DFT results

We ran rev-vdW-DF2 on Mo(CH2CHCH2)_ads on molybdenum (111) and found that its Bader net charge Q_ads is -0.36 e, its ΔΦ_ads at an area of 1.2 nm² per adsorbate is -0.29 eV and its maximum harmonic vibrational wavenumber of the adsorbate is 3040 1/cm.
When an O atom (neighbours Ga at 1.82 Å (which has 3 O), Ga at 1.87 Å (4 O), Zn at 1.93 Å (4 O); 2.93 Å from the defect) at an O vacancy (charge +1; the missing O was bonded to 2 In and 1 Ga; nearest metals In at 2.4 Å, In at 2.5 Å, Ga at 3.1 Å, Ga at 3.1 Å and In at 3.5 Å) in InGaZnO4 in a low-density amorphous state at 5.24 g/cm³ is calculated with HSE06 on r2SCAN geometries (remark: a learned potential made the glass; this form is never the stable one in HSE06), the Ns↑ − Ns↓ in the atom's PAW sphere is 0.005 electrons and the on-site p spin magnetisation within the PAW radius is 0.052 electrons.
We ran CCSD(T)//ωB97X-D3(BJ) on the gas-phase ion-pair formation e⁻ + SiMeF2 → SiMeF⁺ + F⁻ + e⁻ (remark: not checked against measurements) and found that its reaction threshold energy from thermochemistry at 0 K is 10.69 eV.
When the reaction O(surface) + Cl2(g) → 2 Cl(surface) + 1/2 O2(g) on initially clean anatase TiO2(101) after substitution of 3.4 O atoms per nm², each by 2 Cl (surface area of 1.16 nm² per cell) is calculated with r2SCAN+rVV10 (remark: not checked against measurements), the coverage-averaged reaction energy, 0 → this coverage is -0.37 eV.